Formula  Symmetry  Case  Method  Remark  Electron affinity [eV]
ordered Sn₀.₅Ge₀.₅ (0001) surface  R-3m  H-terminated 21.5 Å slab  PBE  doubtful: the k-points may have missed a band edge, or a crossing of bands  4.6
CuGaS2  Pmn21  (100) surface, 5.7 Å film  PBE  -  4.3
SnGe3  P-3m1  (10-10) surface, 7.2 Å film, hydrogen-capped  r2SCAN  -  3.7
ordered Hf₀.₅Ti₀.₅O₂ (110) surface  C2/m  10.9 Å thin film  PBE+U  -  3.5